DFT results

PBEsol predicts that a (001)-oriented MnCoPt$_{2}$Ni$_{2}$ surface (P2/m) (19.0 Å film) has a surface energy σ of 1.66 J m-2.
HSEsol gives the (010) surface of In4Sn5 (C2/m) (9.6 Å film) a calculated VBM–CBM gap of 0.00 eV.
r2SCAN gives V$_{2}$MnMo (P4/mmm) a ρ$_{calc}$ of 8.029 g/cm³, an average distance from each atom to its closest neighbor of 2.570 Å, an average distance d$_{avg}$ from Mo to the 8 nearest atoms of 2.570 Å and an average distance d$_{avg}$ from Mn to the 8 nearest atoms of 2.570 Å.
PBEsol predicts that P$_\text{N}$ (site 2 of 2) in CdSiN$_{2}$ (Pna2$_{1}$) (1 in 16) has a substitutional energy of 2.17 eV.
TASK gives As$_\text{Se}$ (3-fold site) in GaSeS (P1) (12.5% As) a calculated largest gap near E$_{F}$ of 1.456 eV and a calculated ε(lowest unoccupied) − ε(highest occupied) of 0.000 eV.
r2SCAN gives a neutral Si vacancy in BeNi2Si (P4/mmm) (32-atom cell) a N(E) within ~0.4 eV of E$_{F}$ of 0.477 states/eV per atom.
r2SCAN+rVV10 predicts that Zn$_\text{Ga}$ (next to 1 Au and 2 Ga) in Sc$_{3}$Au$_{2}$Ga$_{4}$ (C2/m) (1 in 16) has a N(E) within ~0.4 eV of E$_{F}$ of 0.442 states/eV per atom.
r2SCAN gives a (110)-oriented Pd$_{2}$NiAu surface (P4/mmm) (7.9 Å film) a work function Φ of 5.02 eV.